amorphous InGaZnO4 of low density (5.24 g/cm³), H atom (neighbours Ga at 1.62 Å (which has 4 O); nearest O at 2.50 and 2.51 Å) at interstitial H (charge -1; as H on metal; nearest metals Ga at 1.6 Å, Zn at 2.4 Å, Zn at 2.4 Å, Zn at 2.8 Å and In at 3.0 Å) by r2SCAN meta-GGA (remark: such values missed their lab check, which had only other elements; a learned potential made the glass; usually not the lowest form at this charge) → ²H quadrupole coupling C_Q (eQV_zz/h) 0.060 MHz, electric field gradient asymmetry parameter 0.15